HgCdSSe in R3m, -1% biaxial strain in the (0001) plane / GGA-PBEsol / strain energy: 1.685 meV atom⁻¹ / direction-averaged in-plane stress σ_ip (positive for tension): -0.927 GPa
monoclinic WO3 in P21/c, +3.6% shear strain between [010] and [100] / PET-OMAD-S (machine-learned potential) (remark: doubtful: the cells may differ in a second way, such as a distortion that only some of them made, so their differences needn't come from the stated change) / strain energy: 5.295 meV atom⁻¹ / τ_shear: 2.008 GPa